Simulation summary

the Ru/a-W5Si3/Ru junction with an approximately 10 Å film of melt-quenched W5Si3 between hcp Ru(0001) slabs (the lowest in energy of 3 small samples, listed from the bottom up, close-packed rows parallel) was studied in PBEsol + Landauer transport (remark: the same calculation in r2SCAN missed its lab check on sharp joins of pure metals; a learned potential made the glass), where its specific resistance (resistance × area) equals 2.42 fΩ m², its mean electron reflectivity equals 80.3 % and its Landauer conductance per unit area equals 0.3316 ×10¹⁵ S/m².
Sb_Al in yttrium aluminum garnet (Y3Al5O12) (on the 16a site with 6 O neighbours at a mean 1.92 Å, with the pure elements as reservoirs) was studied in rev-vdW-DF2 with HSE06 band edges (remark: not checked against measurements), where its defect formation energy at mid-gap equals 5.80 eV and its q minimizing the formation energy E_f(q) at EF = Eg/2 above the VBM equals 2 e.
The recoil ejection of SiF3 from the surface of F-modified Si(100) (13.5 F atoms/nm² added to the clean p(2×2) buckled-dimer surface) (kick along the outward normal to the group SiF3 as a whole, which has 1 Si-Si bond to the surface and whose Si lies 1.24 Å below the highest atom, 1.18 nm² cell at 0 K, one trajectory after a recoil of 4.865 eV) was studied in r2SCAN molecular dynamics, where its net restoring force F acting on the recoiling SiF3 at 264.44 fs equals -0.03 eV/Å.
Within r2SCAN+rVV10, a free-standing (112) film of 8 cation layers cut from tetragonal (P42/nmc) ZrO2 (indexed on a 3.6 × 3.6 × 5.2 Å cell, with 3 NH3 taken up on each face per 37 Å² cell) (remark: not checked against measurements; it may have no barrier to the lower form; only metastable) is found to have a deviation of the cation interplanar spacing d_1,2 from its bulk value (planes indexed from the surface, averaged over the two film surfaces) of -11.6 %, a deviation of the cation interplanar spacing d_2,3 from its bulk value (planes indexed from the surface, averaged over the two film surfaces) of 6.0 %, a deviation of the cation interplanar spacing d_3,4 from its bulk value (planes indexed from the surface, averaged over the two film surfaces) of -2.3 % and a deviation of the cation interplanar spacing d_4,5 from its bulk value (planes indexed from the surface, averaged over the two film surfaces) of 1.6 %.
a wurtzite AlN(0001) film sandwiched between Co-terminated CoSi2(001) electrodes under short-circuit conditions (8 cation planes thick, fluorite-type CoSi2 strained to fit the film, abrupt single-domain model) was studied in r2SCAN+rVV10 (remark: not checked against measurements; an electrode reconstructed), where its out-of-plane polarization ratio P_mid-film/P_bulk equals 97 %.
Within HSE06 on r2SCAN geometries, a Zn atom (neighbours O at 1.90, 1.97, 2.05 and 2.06 Å; H at 1.78 Å; nearest metal Zn at 2.96 Å; 1.78 Å from the defect) at interstitial H (charge 0; as H on metal; nearest metals Zn at 1.8 Å, Zn at 1.8 Å, Ga at 3.1 Å, In at 3.1 Å and Zn at 3.2 Å) in non-crystalline In–Ga–Zn oxide with [In]:[Ga]:[Zn] = 1:1:4 (remark: a learned potential made the glass; the structure isn't a minimum in HSE06; the isotropic part lacks core polarization; this form is never the stable one in HSE06) is found to have an isotropic value of the ⁶⁷Zn hyperfine A tensor of -62.0 MHz, a principal ⁶⁷Zn HFCC (smallest in magnitude) of -47.4 MHz, a ⁶⁷Zn hyperfine tensor eigenvalue of second-largest magnitude of -61.1 MHz and a ⁶⁷Zn hyperfine coupling Azz (largest-magnitude principal value) of -77.4 MHz.
Within DFT-r2SCAN, an O atom (bonded to 3 Zn; 1.78 Å from the defect) at interstitial H (charge -1; as a hydroxyl; nearest metals Zn at 2.4 Å, Zn at 2.4 Å, Zn at 2.6 Å, Zn at 2.6 Å and Zn at 2.7 Å) in amorphous Ga-Zn-O with Ga:Zn = 1:5 (remark: such values missed their lab check; a learned potential made the glass; metals trap two of the electrons, and in HSE06 such forms are almost never as stable as charge +1; includes a lasting rearrangement of the glass) is found to have a ¹⁷O QCC (C_Q) of 4.33 MHz and a quadrupolar asymmetry of 0.35.
Within DFT-r2SCAN, a single Cu impurity in organosilicate low-k glass (SiCOH) with one methyl group for each three Si (charge 0, mean over cells) (remark: not checked against measurements; the glass is a bond-switching model) is found to have an energy barrier to migrate 10 Å from the most stable site of 0.52 eV.